Calculated properties

BSc₃Tl (Pm-3m), under 6 GPa pressure | r2SCAN+rVV10 | electronic DOS in a window of about ±0.2 eV centered on the Fermi energy 0.817 states/eV per atom
TiTaSe4 (P-6m2) | PBE+D3(BJ) | electronic DOS in a window of about ±0.2 eV centered on the Fermi energy 0.585 states/eV per atom
B2 AlIr | DFT-PBEsol (remark: doubtful) | electronic DOS in a window of about ±0.2 eV centered on the Fermi energy 0.266 states/eV per atom
AgBi₂In (Immm), biaxially strained by -1% in the (001) plane | DFT-PBE | electronic DOS in a window of about ±0.2 eV centered on the Fermi energy 0.482 states/eV per atom | average vF 8.850 10⁵ m/s | half-trace of the in-plane stress tensor (compression negative) -0.554 GPa
FeSe, sheet, -1% biaxial strain in its plane | DFT-PBEsol (remark: doubtful) | electronic DOS in a window of about ±0.2 eV centered on the Fermi energy 0.705 states/eV per atom | elastic strain energy 2.022 meV/atom | average in-plane stress (tensile positive) -0.980 N/m
W4Re (R-3m) | DFT (LDA) | electronic DOS in a window of about ±0.2 eV centered on the Fermi energy 0.666 states/eV per atom
AsNiO₃ (R-3c) | revPBE (remark: not the ground state) | electronic DOS in a window of about ±0.2 eV centered on the Fermi energy 0.350 states/eV per atom | spin polarization near EF -41.60 % | largest single-site spin moment (m_max) 1.360 μ_B
ThSb₂ (thorium diantimonide) (P4/nmm), biaxially strained by +0.75% in the (110) plane | DFT-r2SCAN | electronic DOS in a window of about ±0.2 eV centered on the Fermi energy 0.368 states/eV per atom | elastic strain energy 1.813 meV/atom | half-trace of the in-plane stress tensor (compression negative) 1.240 GPa